Simulation summary

Formula, Space group, Case, Theory, Result
Be3AlTi4N7, P3m1, -, r²SCAN, volume 8.8 Å^3/atom
Zn2PdO3, P-4m2, -, r²SCAN, modulus of rigidity 36 GPa; elastic modulus (E) 100 GPa
Rb2PdGe2Cl12, C2/m, -, r²SCAN+rVV10, magnetic moment per atom 0.00 μ_B/atom
Li4CuAgSb2, P-4m2, (112) slab, r²SCAN+rVV10, surface energy σ 0.69 J/m^2